We ran PET-OMat-S (machine-learned potential) on Pd2NbHf3 in No. 99 and found that its single-crystal elastic constant C44 is 64.68 GPa, its isotropic Poisson ratio (VRH) is 0.368, its speed of sound (longitudinal, polycrystalline) is 3.976 km/s, its shear sound speed (polycrystalline) is 1.817 km/s and its Debye temperature from elastic constants is 228.1 K.
When ZnPbP2 in I-42d is calculated with PET-MAD-S 1.6 (machine-learned potential), the single-crystal elastic constant C44 is 43.58 GPa, the isotropic Poisson ratio (VRH) is 0.285, the speed of sound (longitudinal, polycrystalline) is 4.301 km/s, the shear sound speed (polycrystalline) is 2.359 km/s and the Debye temperature from elastic constants is 271.7 K.
When LiCu2Si in Fm-3m (at 15 GPa) is calculated with PBEsol, the single-crystal elastic constant C44 is 144.2 GPa, the isotropic Poisson ratio (VRH) is 0.304, the speed of sound (longitudinal, polycrystalline) is 6.753 km/s, the shear sound speed (polycrystalline) is 3.586 km/s and the Debye temperature from elastic constants is 546.7 K.
When ordered Sn0.5Ge0.5C3 in No. 156 is calculated with PET-MAD-S 1.6 (machine-learned potential), the single-crystal elastic constant C44 is 123.6 GPa, the isotropic Poisson ratio (VRH) is 0.270, the speed of sound (longitudinal, polycrystalline) is 7.837 km/s, the shear sound speed (polycrystalline) is 4.401 km/s and the Debye temperature from elastic constants is 682.8 K.
When BaPt3B2 in P6/mmm is calculated with PET-MAD-S 1.6 (machine-learned potential), the single-crystal elastic constant C44 is 61.71 GPa, the isotropic Poisson ratio (VRH) is 0.336, the speed of sound (longitudinal, polycrystalline) is 4.301 km/s, the shear sound speed (polycrystalline) is 2.138 km/s and the Debye temperature from elastic constants is 287.8 K.
We ran PET-OMAD-S (machine-learned potential) on MgAs2 in No. 98 and found that its single-crystal elastic constant C44 is 20.88 GPa and its isotropic Poisson ratio (VRH) is 0.328.
When ordered Ba0.5Ca0.5CdAg in No. 164 is calculated with PET-OMAD-S (machine-learned potential), the single-crystal elastic constant C44 is 11.86 GPa, the isotropic Poisson ratio (VRH) is 0.320, the speed of sound (longitudinal, polycrystalline) is 2.909 km/s, the shear sound speed (polycrystalline) is 1.496 km/s and the Debye temperature from elastic constants is 166.3 K.
When WRuAl2 in P4/mmm is calculated with PBEsol, the single-crystal elastic constant C44 is 117.9 GPa, the orientationally averaged unscreened plasma frequency is 6.053 eV, the intraband plasma frequency ω_p (E ∥ ab) is 6.840 eV, the c-axis unscreened plasma energy is 4.040 eV, the product of resistivity and electron mean free path, averaged over directions is 7.794 10⁻¹⁶ Ω m² and the ρλ perpendicular to the c-axis is 6.278 10⁻¹⁶ Ω m².
We ran EAM (force field) on Ni2CoFe3 in No. 123 and found that its single-crystal elastic constant C44 is 98.54 GPa, its isotropic Poisson ratio (VRH) is 0.344, its speed of sound (longitudinal, polycrystalline) is 4.944 km/s, its shear sound speed (polycrystalline) is 2.409 km/s and its Debye temperature from elastic constants is 358.5 K.
When CuAgZnSiTe4 in I-4 is calculated with PET-OMat-S (machine-learned potential), the single-crystal elastic constant C44 is 26.76 GPa, the isotropic Poisson ratio (VRH) is 0.314, the speed of sound (longitudinal, polycrystalline) is 3.606 km/s, the shear sound speed (polycrystalline) is 1.879 km/s and the Debye temperature from elastic constants is 203.7 K.
We ran MACE-MPA-0 (machine-learned potential) on BSi2As in No. 122 and found that its single-crystal elastic constant C44 is 61.07 GPa, its isotropic Poisson ratio (VRH) is 0.267, its Vickers hardness H_V from an empirical formula is 6.560 GPa, its speed of sound (longitudinal, polycrystalline) is 6.116 km/s, its shear sound speed (polycrystalline) is 3.449 km/s and its Debye temperature from elastic constants is 452.1 K.
When Sn2PtSSe5 in P3m1 is calculated with rVV10, the single-crystal elastic constant C44 is 10.90 GPa and the isotropic Poisson ratio (VRH) is 0.292.